Calculated properties

ordered K$_{0.5}$Cs$_{0.5}$MgAs (P4mm) by r2SCAN+D3(BJ) (remark: doubtful: it includes the strain energy of another functional's geometry) => formation energy per atom -0.84 eV atom⁻¹
Au5Se (P-62m) by GGA-PBEsol (remark: without LO-TO splitting) => highest phonon wavenumber at q = 0 (without LO–TO splitting) 139 1/cm